- NaTlIn2Br8 (space group R32): r2SCAN+rVV10 shifted to the HSE06 gap index of refraction at 589 nm for light polarized perpendicular to the c-axis 1.95, nc(589 nm) 1.93
- K2Cu2PdBr6 (space group C2/m): r2SCAN+rVV10 shifted to the HSE06 gap principal refractive index at 589 nm (9° from a) 2.00, refractive index at 589 nm nearly normal to the ab plane 3.00, refractive index along the b axis at 589 nm 4.32
- Na2ZnHf2Se6 (space group C2/m): r2SCAN+rVV10 shifted to the HSE06 gap refractive index n for 589 nm light polarised normal to (001) 2.65, refractive index along the b axis at 589 nm 3.30, refractive index na at 589 nm 3.40
- HgV2O6 (space group Pbca): r2SCAN shifted to the HSE06 gap refractive index na at 589 nm 2.57, refractive index along the b axis at 589 nm 2.72, nc(589 nm) 2.41